DFT results

Q: What does r²SCAN give for LaAu2CdGa2 [P-3m1] (+3% uniaxial strain parallel to [0001])?
A: The mean transverse strain ε_trans is -0.713 %.

Task: estimate the PBEsol+DMFT result for Hf3Zr2VN6 [P3m1] (+2% biaxial strain in the (0001) plane, other dimensions held).
Answer: long-time d-shell moment in the paramagnet (maximum over sites) 1.282 μB, maximum equal-time d-shell moment 2.090 μB and ratio of the quasiparticle effective mass to the band mass 2.003

Task: estimate the MACE-MPA-0 (machine-learned potential) result for Cd2SiO4 [I4/mmm].
Answer: atomic volume 10.9 Å^3/atom

Task: estimate the r²SCAN result for NiB4 [R-3m] ((0001) biaxial strain, ε = -1.6%).
Answer: unit-cell edge length a 2.856 angstrom, cell parameter along the c axis 15.11 angstrom, theoretical density 4.756 g/cm^3, average nearest-neighbor distance ⟨dNN⟩ 1.753 angstrom, minimum distance from Ni to its nearest neighbors 2.079 angstrom and longest center-to-vertex distance in the Ni coordination polyhedron 2.098 angstrom